## a-InGaZnO4 at a low density of 5.24 g/cm³, O atom (neighbours Ga at 1.87 Å (which has 3 O), In at 2.12 Å (4 O), In at 2.16 Å (4 O); 1.98 Å from the defect) at an O vacancy (charge +1; the missing O was bonded to 1 In, 1 Ga and 1 Zn; nearest metals Ga at 1.5 Å, Zn at 2.0 Å, In at 2.4 Å, Zn at 3.0 Å and In at 3.6 Å)
LAK on r2SCAN geometries results
remark: not checked against measurements; a learned potential made the glass; this form is never the stable one in HSE06
A_iso(¹⁷O): -56.4 MHz
smallest-magnitude ¹⁷O A-tensor principal component: -44.5 MHz
intermediate-magnitude principal value of the ¹⁷O hyperfine tensor: -44.7 MHz
principal ¹⁷O HFCC (largest in magnitude): -80.0 MHz

## a-In–Ga–Zn–O with cation ratio In:Ga:Zn = 1:1:2, O atom (neighbours Zn at 1.99 Å (which has 4 O), Ga at 2.00 Å (4 O), Zn at 2.09 Å (4 O), In at 2.17 Å (4 O); 2.26 Å from the defect) at an O vacancy (charge +1; the missing O was bonded to 2 In and 1 Ga; nearest metals Ga at 1.8 Å, In at 2.2 Å, In at 2.2 Å, Ga at 3.3 Å and Ga at 3.5 Å)
HSE06 on r2SCAN geometries results
remark: not checked against measurements; a learned potential made the glass; it may ionize in a larger cell; this form is never the stable one in HSE06
A_iso(¹⁷O): -94.0 MHz
smallest-magnitude ¹⁷O A-tensor principal component: -83.0 MHz
intermediate-magnitude principal value of the ¹⁷O hyperfine tensor: -85.0 MHz
principal ¹⁷O HFCC (largest in magnitude): -115 MHz